When a Fe(In) center in bixbyite indium oxide (charge 0, spin 5/2, on the In site with 6 O at a mean 2.19 Å, about C2 symmetry, nucleus: In with 6 O at 2.13 to 2.24 Å, 3.83 Å from the atom with the most spin, mean of 2 alike) is calculated with DFT-HSE06 (remark: the isotropic part lacks core polarization), the isotropic hyperfine coupling constant a_iso for ¹¹⁵In is 4.02 MHz and the axial hyperfine parameter b for indium-115 (with A∥ = a + 2b) is 0.65 MHz.
We ran r²SCAN on HSE06 geometries on an Ir(Ga) center in InGaZnO4 (IGZO) (P2/m) (Ga and Zn ordered in rows, charge +3, spin 1/2, about Cs symmetry, nucleus: In with 6 O at 2.12 to 2.31 Å, 3.71 Å from the atom with the most spin, mean of 2 alike) (remark: the isotropic part lacks core polarization) and found that its isotropic hyperfine coupling constant a_iso for ¹¹⁵In is -33.1 MHz and its axial hyperfine parameter b for indium-115 (with A∥ = a + 2b) is 2.36 MHz.